Calculated properties

According to r2SCAN, a dilute Al dopant in β-niobium subnitride has a solution energy of Al on the Nb site of 0.83 eV, a Nb-site substitutional solution enthalpy of Al at solute saturation of 1.70 eV, a volume change per Al atom substituting for Nb of -2.4 Å³ and an Al_Nb–vacancy binding energy of 0.65 eV.